Calculated properties

Q: What does PBEsol on r2SCAN geometries give for vacancy-mediated migration of Au in nickel monosilicide (NiSi) in No. 62 (Si-substitutional, in a pair with V_Si, axes chosen so that c > a > b, rich limits at Δμi = 0 or zero vacancy formation energy, whichever is reached first, without other compounds) (remark: the same calculation in r2SCAN missed its lab check; diffusion in real samples may be far faster)?
A: The activation energy of diffusion with equilibrium vacancies (Ni-rich) is 2.27 eV and the activation energy of diffusion with equilibrium vacancies (Si-rich) is 3.45 eV.

Task: estimate the ωB97M-V//ωB97X-D3(BJ) result for the ionizing collision of an electron with a free CFClI molecule producing CFCl + I⁺ + 2e (remark: not checked against measurements).
Answer: thermochemical threshold energy at 0 K 11.42 eV

Q: What does r2SCAN+rVV10 give for CF4 on TiN(111) with the next N layer replaced by a full layer of O (non-dissociative adsorption, θ = 1.08 nm⁻²) (remark: an idealized termination)?
A: The shortest nonbonded distance from adsorbate F to surface Ti is 3.64 Å and the largest change in C-F bond length on adsorption is 0.001 Å.

Q: What does r2SCAN ΔSCF give for a random atom in amorphous In-Ga-Zn oxide (In:Ga:Zn = 2:3:1) (defect-free) (remark: not checked against measurements; a learned potential made the glass)?
A: The core-level Ga 2p binding-energy shift (relative to its element's mean in the defect-free film, mean over 4 sites) is 0.21 eV, the core-level Ga 2p binding-energy shift (relative to its element's mean in the defect-free film, lowest of 4 sites) is -0.15 eV, the core-level Ga 2p binding-energy shift (relative to its element's mean in the defect-free film, highest of 4 sites) is 0.50 eV, the scatter (1σ) of the core-level Ga 2p binding-energy shift (over 4 sites) is 0.27 eV, the core-level In 3d binding-energy shift (relative to its element's mean in the defect-free film, mean over 4 sites) is -0.27 eV and the core-level In 3d binding-energy shift (relative to its element's mean in the defect-free film, lowest of 4 sites) is -0.64 eV.

Q: What does PBEsol on r2SCAN geometries give for an excess In atom in non-crystalline Si4O5N2 (charge state +2, EF at midgap, averaged over the lowest-energy site of each cell) (remark: not checked against measurements; a learned potential made the glass)?
A: The solution energy (against bulk In) is 3.00 eV and the solution energy (against a free In atom) is 0.28 eV.

Task: estimate the PBEsol + transition-state theory with r2SCAN vibrations result for the silicon vacancy on the rhodium/silicon-terminated (100) face of B20-type RhSi (bulk-truncated surface, most stable termination) (remark: the same calculation in r2SCAN missed its lab check on pure metals' adatoms).
Answer: log10 of the defect's own diffusion coefficient in cm²/s at 300 °C (along the slower of two perpendicular surface axes) -17.5, log10 of the surface mass-transport diffusivity δD in cm³/s at 100 °C (along the slower of two perpendicular surface axes, stoichiometric crystal) -47.0, log10 of the surface mass-transport diffusivity δD in cm³/s at 300 °C (along the slower of two perpendicular surface axes, stoichiometric crystal) -34.0 and log10 of the surface mass-transport diffusivity δD in cm³/s at 400 °C (along the slower of two perpendicular surface axes, stoichiometric crystal) -30.4

Q: What does r2SCAN+rVV10 give for Nb_Ti at the 180° (100) domain wall in tetragonal PbTiO3 (strained to match SrTiO3 in a and b, defect carrying charge +1 at (0.5, 0.5, 0.5) in units of the non-polar parent's lattice vectors, sheet density of one defect per 145 Å² of wall, wall translated with a flat profile) (remark: not checked against measurements; uncorrected for its images' field, which can attract the wall)?
A: The barrier for the wall to step through the defect (easier direction) is 0.733 eV, the barrier for the wall to step through the defect (harder direction) is 0.733 eV, the highest overall climb for the wall to pass the defect (easier direction) is 0.787 eV and the highest overall climb for the wall to pass the defect (harder direction) is 0.787 eV.

Task: estimate the LDA result for an antiparallel bilayer of CdBr2 on InSe in AbbA AcB stacking (sites lettered from the bottom, anions in capitals, strained to a common lattice) (remark: not checked against measurements).
Answer: energy relative to AbbA BaC stacking 61.01 meV per unit cell, interlayer spacing between the facing atomic planes 3.725 Å and electrostatic potential step (vacuum above minus below) 30.3 mV

Task: estimate the rev-vdW-DF2 result for HBr on Si-terminated Mo5Si3(110) (remark: this method missed its lab check on binding energies).
Answer: harmonic free energy of adsorption at 10 Pa (200 °C) 0.68 eV, harmonic free energy of adsorption at 10 Pa (300 °C) 0.89 eV and harmonic free energy of adsorption at 10 Pa (400 °C) 1.10 eV

Task: estimate the transition-state theory on optB88-vdW//r2SCAN+rVV10 result for the reaction MoO2Cl2 → MoOCl2* + O* at a full inhibitor layer of butanoic acid (bound by nPrCOOH → C4H7O* + O* + ½ H2; 3.9 per nm²) on clean molybdenum (110) surface (1.54 nm² slab cell, gas phase at 10 Pa) (remark: not checked against measurements; a lower path may exist; from a constrained structure, not a true saddle; the inhibitors move aside, over an unknown barrier; the rate leaves out the wait in a deeper state, so may be far too fast; the top may be a constrained point on the way into the layer; with estimated vibrations).
Answer: log10 of the net rate per site in s⁻¹, ignoring competing reactions (250 °C) 1.8, log10 of the net rate per site in s⁻¹, ignoring competing reactions (400 °C) 1.1 and log10 of the net rate per site in s⁻¹, ignoring competing reactions (550 °C) -1.3

Q: What does r2SCAN+rVV10 give for wurtzite Al0.83Sc0.17N with La on 12.5% of the cation sites (stress-free, one quasi-random Al34Sc8La6N48 cell)?
A: The density is 3.990 g/cm³, the effective polar phonon frequency (perpendicular to c) is 527 cm-1 and the effective polar phonon frequency (along c) is 445 cm-1.

Task: estimate the HSE06 ΔSCF on r2SCAN+rVV10 geometries result for an F atom (bonded to Ta; accepting an H bond from N; one of 5 alike) of intact adsorbed TaF5 on β-Si3N4(0001) surface with 6.0 NH2 and 6.0 NH groups per nm² (adsorption density 0.67 nm⁻²) (remark: not checked against measurements).
Answer: core-level F 1s binding-energy shift (relative to F bonded to Ta in gaseous TaF5, 1.88 Å from its heavy neighbour) -2.95 eV

Q: What does r2SCAN give for an O atom (bonded to 1 In, 2 Ga and 1 Zn; 2.92 Å from the defect) at an O vacancy (charge 0; the missing O was bonded to 3 Ga; nearest metals Ga at 1.5 Å, Ga at 1.7 Å, Ga at 2.6 Å, Ga at 3.4 Å and Zn at 3.4 Å) in amorphous 1:2:1 indium-gallium-zinc oxide (remark: not checked against measurements; a learned potential made the glass; with the core hole its sign may differ)?
A: The initial-state O 1s binding-energy shift (relative to its element's mean in the defect-free film) is 0.58 eV and the initial-state O 1s binding-energy shift (relative to the same atom without the defect) is -0.13 eV.

Q: What does r2SCAN-D4/SMD//B3LYP-D4 give for the oxidation by aqueous HOCl of the Si–Si bond in silicon modeled as a Si(SiH3)2(OH)–SiH3 cluster (etchant conc. 1 M, single-step oxidation, 3 added explicit H₂O) (remark: this method missed its lab check)?
A: The Gibbs energy of the reactant complex relative to the separated reactants (25 °C) is 20.8 kJ/mol, the Gibbs energy of the transition state relative to the separated reactants (2 Si-O bonds form, Si-Si breaks, O-Cl breaks and 2 H transfers, 25 °C) is 52.7 kJ/mol and the Gibbs energy of the product complex relative to the separated reactants (25 °C) is -433.0 kJ/mol.

Task: estimate the r2SCAN+rVV10 result for a C atom (in C4O4W; bonded to O and W, and to 3 Rh of the surface) of reacted W(CO)6 (split into C4O4W (on Rh) and 2 × CO (on Rh)) on adsorbate-free Rh(111) (adsorption density 1.01 nm⁻²) (remark: other products may be lower).
Answer: bond length C-O 1.21 Å, bond length C-W 2.08 Å, shortest bond length C-Rh (to the surface) 2.16 Å, longest bond length C-Rh (to the surface) 2.43 Å and height above the adsorbate-free surface's top heavy atom 1.8 Å

Q: What does r2SCAN on HSE06 geometries give for an O vacancy defect in hexagonal germanium dioxide (charge +1, spin 1/2, about C1 symmetry, nucleus: Ge with 4 O at 1.74 to 1.75 Å, 3.18 Å from the atom with the most spin) (remark: this charge is never the stable one; the isotropic part lacks core polarization)?
A: The isotropic ⁷³Ge hyperfine coupling a is -27.9 MHz and the axial ⁷³Ge hyperfine coupling b (A∥ = a + 2b) is -1.14 MHz.